- (101)-oriented alpha-cristobalite SiO₂ with 4.9 Q3 Si-OH surface sites per nm², band of the O-H stretch of hydrogen-bonded OH bonded to Si (2 modes per cell) at the reacting site before the step Hf-O-H* + ZrCl4 → Hf-O-ZrCl3* + HCl (earlier: HfCl4 binds at O-H and loses Cl as HCl, then H2O replaces the grafted group's Cl with OH, releasing HCl (three times)), A_cell = 1.6 nm²: r2SCAN+rVV10 (remark: such values missed their lab check in r2SCAN+rVV10; rough for a hydrogen-bonded group) anharmonic wavenumber (Morse estimate) 3072 cm-1
- β-Si₃N₄(0001) surface terminated with 6.0 NH₂ and 6.0 NH per nm², band of the symmetric N-H stretch of hydrogen-bonded NH2 bonded to Si (one mode per cell) at the reacting site after the step Mo(CO)6 → Mo(CO)5* + CO, A_cell = 1.5 nm²: r2SCAN+rVV10 (remark: such values missed their lab check in r2SCAN+rVV10; the product may have lower forms; rough for a hydrogen-bonded group) anharmonic wavenumber (Morse estimate) 3352 cm-1
- AlN(10-10), with one NH2 on each top Al and one H on each top N, band of the N-H stretch of hydrogen-bonded NH bonded to three Al (one mode per cell) at the reacting site after the step N-H* + MoO2Cl2 → N-MoO2Cl* + HCl, 0.9 nm² cell: r2SCAN+rVV10 (remark: the product may have lower forms; rough for a hydrogen-bonded group) anharmonic wavenumber (Morse estimate) 3004 cm-1
- hydroxylated monoclinic HfO₂(1̄11) slab carrying 2.3 bridging and 2.3 terminal OH groups per square nanometer, band of the O-H stretch of hydrogen-bonded OH bonded to two Hf (one mode per cell) at the reacting site before the step Mo(CO)6 → Mo(CO)5* + CO, A_cell = 1.3 nm²: r2SCAN+rVV10 (remark: such values missed their lab check in r2SCAN+rVV10; rough for a hydrogen-bonded group) anharmonic wavenumber (Morse estimate) 2813 cm-1